Calculated properties

Q: What does DFT (r2SCAN) give for O on the N site (site 4 of 5) in ordered Ta0.2Nb0.8N in Cm, monoclinic (10% O substitution)?
A: The cell parameter a is 7.708 angstrom, the b-axis lattice constant is 2.949 angstrom, the cell length c is 10.06 angstrom, the mean distance between the dopant and its 6 nearest neighbours is 2.250 angstrom and the relative variation of the volume per atom is 0.181 %.

Q: What does hybrid DFT (HSE06) give for GaAl4As2Sb3 in I-4m2, tetragonal?
A: The cell parameter a is 4.229 angstrom, the cell length c is 29.84 angstrom, the density ρ is 4.311 g/cm3, the mean nearest-neighbour (NN) spacing is 2.575 angstrom and the shortest interatomic contact is 2.508 angstrom.